First-principles data

According to rev-vdW-DF2, the AlH(CH$_{3}$) adsorbate on the IrAl(110) slab with mixed Al–Ir termination and a pre-existing Cl adlayer of 7.8 atoms/nm² (1.02 nm² cell) (remark: the layer rearranges into a higher form than its reference, and a lower one may exist) has a shortest bond from adsorbate Al to surface Ir of 2.59 Å, a shortest bond from adsorbate H to surface Ir of 1.64 Å, a Al-C bond length within the adsorbate of 1.95 Å, a C-H bond length within the adsorbate of 1.10 Å and a Al-H bond length within the adsorbate of 1.91 Å.